{"formula": "solid Hf(C5H9N2)4 (C5H9N2 has SMILES CC(=N)C=C(C)[NH-])", "case": "hypothetical molecular crystal built by substitution into the Zr analogue's structure, P21/c, 8 f.u. per primitive cell", "xc": "rev-vdW-DF2", "mean Hf–N bond distance [Å]": 2.279, "shortest intermolecular carbon–hydrogen contact distance [Å]": 2.68, "shortest intermolecular nitrogen–hydrogen contact distance [Å]": 2.64, "shortest intermolecular H···H distance [Å]": 2.24, "shortest intermolecular hafnium–carbon contact distance [Å]": 4.40}